First-principles data

## (011) Li5BO4 surface (Pbca)
r2SCAN results
surface formation energy: 0.87 J/m^2